Calculated properties

According to rev-vdW-DF2//r2SCAN+rVV10, the reaction H(surface) + 1/2 F2(g) → F(surface) + 1/2 H2(g) on Si(111):H, one H on each top Si atom, after substituting F for 2.6 H per nm² (lateral cell area of 1.15 nm²) (remark: r2SCAN+rVV10 missed its lab check on metals) has a mean ΔE_rxn from zero up to this coverage of -3.69 eV.

At the RPBE//r2SCAN+rVV10 level, the reaction 1/2 Cl2(g) → Cl(surface) on Cl adsorbed on clean Cu(110), coverage 16.7 nm⁻² (lateral cell area of 0.72 nm²) (remark: r2SCAN+rVV10 missed its lab check; a rebuilt layer, which a real surface needn't reach) shows a mean ΔE_rxn from zero up to this coverage of -1.12 eV and an average reaction energy from 11.2 per nm² to this coverage of -0.99 eV.